DFT results

Mg2PtPd3 (Cmmm) / r2SCAN meta-GGA / DOS within ~0.4 eV of E_F: 0.456 states/eV per atom
L12 PdCu3 (Pm-3m), Au_Cu, 8.33% Au-doped / DFT (PBEsol) / DOS within ~0.4 eV of E_F: 0.378 states/eV per atom
BaMg2Au4Zn (R-3m) / vdW-DF3-opt2 / DOS within ~0.4 eV of E_F: 0.392 states/eV per atom
Mg9In2Al (P4/mmm) / HSE12 / DOS within ~0.4 eV of E_F: 0.330 states/eV per atom